With HSE06, we obtain for TiAg3 (space group P6_3/mmc) (under biaxial strain of -1% in the (0001) plane) a density of states within about 0.2 eV of the Fermi level of 0.442 states/eV per atom, a spin polarisation near the Fermi level of 11.82 % and a largest spin moment on one atom of 1.538 μB.
Calculations on double perovskite La2FeCoO6 (space group R-3) with r2SCAN (remark: without LO-TO splitting) yield a highest zone-center phonon of 650 cm⁻¹.